Within HSE06, the (010) face of Sc5SeS5 (P-1) (5.5 Å slab) is found to have a calculated band gap of 0.00 eV.

Ca substituting for K in CsKO2 (C2/c) (1 in 8) was studied in r2SCAN, where its calculated widest gap in the density of states around EF equals 1.436 eV and its calculated energy gap between occupied and unoccupied states equals 0.265 eV.

Hf2Zr3Sb3 (P63/mcm) was studied in r2SCAN, where its density of states N(E) averaged over approximately EF ± 0.4 eV equals 0.790 states/eV per atom.

Within r²SCAN+D3(BJ), Hf2VS3Se3 (P1) is found to have a density of states N(E) averaged over approximately EF ± 0.4 eV of 0.358 states/eV per atom, a spin polarization near the Fermi level of 70.14 % and a maximum spin magnetic moment on a single atom of 1.428 μ_B.

Ga7BAs4Sb4 (P1) was studied in r2SCAN, where its unit cell dimension a equals 4.106 angstrom, its length of lattice vector b equals 7.063 angstrom and its unit-cell edge length c equals 14.23 angstrom.

Within LDA, the (110) face of rock-salt tin arsenide (Fm-3m) (16.2 Å slab) (remark: doubtful: it includes the strain energy of another functional's geometry) is found to have an E_surf of 0.78 J m-2.

A neutral calcium vacancy (next to 2 Ca and 6 In) in Ca4In3 (R-3) (calculated in a cell of 28 atoms) was studied in HSE06, where its density of states N(E) averaged over approximately EF ± 0.4 eV equals 0.426 states/eV per atom.

The (010) face of K4ThO4 (C2/m) (7.5 Å slab) was studied in HSEsol+SOC, where its electron affinity equals 1.10 eV.